Computed values

Calculations on a 2D slab of rhombohedral Ge2O3 [R-3] (1L) with rev-vdW-DF2 yield a hole conductivity effective mass (directional harmonic mean) of 1.206 m0.
With r²SCAN, we obtain for monoclinic In5AlGa4P4Sb6 [Cm] (remark: doubtful: the gap is so narrow that the bands may be inverted) a hole conductivity effective mass (directional harmonic mean) of 0.104 m0.
With mBEEF, we obtain for a sheet of Hf3TiS5Se3 [Cm] (1 layer) a hole conductivity effective mass (directional harmonic mean) of 0.306 m0.
Calculations on monoclinic Cd2Na2RbCsO4 [C2] with AM05 yield a hole conductivity effective mass (directional harmonic mean) of 1.312 m0.
With r²SCAN, we obtain for cubic NbTaCs6Po8 [P-43m] a hole conductivity effective mass (directional harmonic mean) of 0.961 m0 and a ΔE_mix vs. I-43m Cs3TaPo4 and I-43m Cs3NbPo4 of 0.005 meV per atom.
Calculations on orthorhombic Mg2GeO4 (magnesium orthogermanate) [Fddd] with GGA-PBEsol yield a hole conductivity effective mass (directional harmonic mean) of 1.474 m0, an arithmetic mean of the Voigt and Reuss shear moduli of 53.04 GPa, an E_Hill of 138.1 GPa, a VRH Poisson's ratio of 0.302 and a longitudinal wave velocity of the polycrystalline aggregate of 6.883 km/s. In experiments on Mg2GeO4 (olivine structure, Pnma), the longitudinal speed of sound is 7.31 km/s (polycrystal, bulk density 4.038 g/cm3). In experiments on Mg2GeO4 (spinel, Fd-3m), the shear modulus is 110 GPa (single crystal, 298 K).
Calculations on AlInO3 [C2/m] with mBJ (remark: doubtful) yield a hole conductivity effective mass (directional harmonic mean) of 3.951 m0.
Calculations on monoclinic ZrHfCl4Br4 [P2] with r2SCAN+D3(BJ) (remark: doubtful) yield a hole conductivity effective mass (directional harmonic mean) of 2.628 m0.
With r2SCAN+rVV10, we obtain for monoclinic ScK3H2F4 [C2/m] (remark: doubtful) a hole conductivity effective mass (directional harmonic mean) of 1.963 m0.
Calculations on trigonal Sb4TeSe3Br4 [P3m1] with optB86b-vdW yield a hole conductivity effective mass (directional harmonic mean) of 0.645 m0 and a ΔE_mix vs. P3m1 SbTeBr and P3m1 SbSeBr of 2.776 meV per atom.
Calculations on orthorhombic CdRbKSiS4 [I222] with r²SCAN (remark: doubtful) yield a hole conductivity effective mass (directional harmonic mean) of 1.918 m0.
With optB88-vdW, we obtain for a sheet of Hf2SSe3 [Pmn21] (1 layer) a hole conductivity effective mass (directional harmonic mean) of 0.188 m0.